DFT results

## magnetoplumbite-type Cr9Ga3O19Sr
r²SCAN+U results
energy above hull: 0.0 meV/atom
density: 5.37 g/cm³

## HfSc4 (space group Cmmm)
r²SCAN results
remark: metallic, and in good metals electrons carry most of the heat
bulk over shear modulus: 1.70
longitudinal sound speed: 4.76 km/s
transverse sound speed: 2.73 km/s
mean sound speed: 3.04 km/s
Debye temperature: 313 K
minimum lattice thermal conductivity: 0.68 W/(m K)

## AgHgIS (space group P212121)
r²SCAN+rVV10 results
electron density of states mass: 0.30 m_e
effective density of conduction states at 300 K: 4.1e+18 per cm³
distance to the next conduction band: 1.02 eV
hole mass: 1.9 m_e
hole density of states mass: 4.1 m_e
effective density of valence states at 300 K: 2.1e+20 per cm³

## CaGa2Sc (space group P4/mmm)
r²SCAN results
mean interband ε2 from 800 to 2500 nm: 24

## BrClCs (space group I4/mmm)
r²SCAN+rVV10 results
quadrupole coupling size (Br): 650 MHz
highest NQR line (Br): 325 MHz
field gradient Vzz (Cl): 8.79 ×10²¹ V/m²
field gradient's asymmetry (Cl): 0.00
quadrupole coupling size (Cl): 17.4 MHz
highest NQR line (Cl): 8.68 MHz

## AgAu2Pt (space group Cm)
r²SCAN results
formation energy: 0.0 eV per atom

## Ba2ScNpSe6 (space group P21/c)
r²SCAN+rVV10 results
quadrupole coupling size (Sc): 3.07 MHz
highest NQR line (Sc): 0.629 MHz

## Ba(SCN)Cl·H2O (space group Pnma)
r²SCAN+rVV10 results
mean Bader basin volume (Ba): 25.4 Å³
mean Bader basin volume (C): 11.1 Å³
mean Bader basin volume (O): 18.0 Å³
mean Bader basin volume (N): 18.3 Å³
mean Bader basin volume (H): 2.3 Å³
mean Bader basin volume (S): 28.3 Å³

## La3Cu2Sn7 (space group Cmmm)
r²SCAN results
nearest neighbours (Cu–Sn): 2.53 Å
nearest neighbours (La–Sn): 3.30 Å

## As2O8RbSb (space group R-3)
HSE results
calculated band gap: 4.4 eV

## Ir2SnU2 (space group P4/mbm)
r²SCAN results
formation energy: -0.7 eV per atom

## C4H10ClF2N (space group P21/c)
r²SCAN+rVV10 results
mean Bader basin volume (C): 7.7 Å³
mean Bader basin volume (H): 5.0 Å³
mean Bader basin volume (N): 10.4 Å³
mean Bader basin volume (Cl): 35.2 Å³
mean Bader basin volume (F): 14.4 Å³